DFT results

KScO2 (R-3m), +1.6% biaxial strain in the (0001) plane; MACE-MPA-0 (machine-learned potential); energy relative to the unstrained cell 6.154 meV/atom; mean in-plane stress, positive in tension 4.236 GPa
trigonal TaNb$_2$CN$_2$ (P3m1, No. 156), +1% biaxial strain in the (0001) plane; MACE-MPA-0 (machine-learned potential); energy relative to the unstrained cell 4.614 meV/atom; mean in-plane stress, positive in tension 6.489 GPa
ε-FeSi (P213), -2% uniaxial strain along [001]; SevenNet-0 (machine-learned potential); energy relative to the unstrained cell 2.010 meV/atom; uniaxial stress, positive in tension -3.012 GPa
tetragonal TaTiC$_2$ (P4/mmm, No. 123), +2.4% uniaxial strain along [100], other dimensions held; PET-OMat-S (machine-learned potential); energy relative to the unstrained cell 9.491 meV/atom; uniaxial stress, positive in tension 11.57 GPa